DFT results

When the ionizing electron–IrCl(PF3)2 collision producing IrCl(PF3) + PF3⁺ + 2e in the gas phase is calculated with PBE0-D3(BJ)//ωB97X-D3(BJ) (remark: not checked against measurements; includes a large, rough spin-orbit shift), the E_th (thermochemical, 0 K) is 13.80 eV.